{"compound": "3L MoS₂ (AbA-BcB-CaC)", "system": "stacking order: bottom → top, anions: uppercase, doping: symmetric dual gate, carrier temperature: 300 K, geometry: fixed", "method": "rev-vdW-DF2 with spin-orbit coupling", "remark": "not checked against measurements", "p_1/p_tot (layers numbered from the bottom) at hole doping p_tot = 3×10¹³ cm⁻²": 0.18, "p_2/p_tot (layers numbered from the bottom) at hole doping p_tot = 3×10¹³ cm⁻²": 0.52, "p_3/p_tot (layers numbered from the bottom) at hole doping p_tot = 3×10¹³ cm⁻²": 0.29, "p_1/p_tot (layers numbered from the bottom) at hole doping p_tot = 1×10¹³ cm⁻²": 0.16, "p_2/p_tot (layers numbered from the bottom) at hole doping p_tot = 1×10¹³ cm⁻²": 0.56, "p_3/p_tot (layers numbered from the bottom) at hole doping p_tot = 1×10¹³ cm⁻²": 0.28}